First-principles data

indium zinc oxide (amorphous, 2 In per 1 Zn), 48 In atoms, defect-free, melt-quenched sample 7 by LAK on r2SCAN geometries (remark: such values missed their lab check, which had only other elements; a learned potential made the glass) => mean size of the quadrupole coupling C_Q of ¹¹⁵In (over all) 190 MHz, mean size of the quadrupole coupling C_Q of ¹¹⁵In (over the 4 bonded to 4 O) 220 MHz, mean size of the quadrupole coupling C_Q of ¹¹⁵In (over the 21 bonded to 5 O) 182 MHz, mean size of the quadrupole coupling C_Q of ¹¹⁵In (over the 23 bonded to 6 O) 192 MHz
indium gallium oxide (amorphous, 3 In per 1 Ga), 54 In atoms, defect-free, melt-quenched sample 8 by LAK on r2SCAN geometries (remark: such values missed their lab check, which had only other elements; a learned potential made the glass) => mean size of the quadrupole coupling C_Q of ¹¹⁵In (over all) 190 MHz, mean size of the quadrupole coupling C_Q of ¹¹⁵In (over the 18 bonded to 5 O) 205 MHz, mean size of the quadrupole coupling C_Q of ¹¹⁵In (over the 33 bonded to 6 O) 181 MHz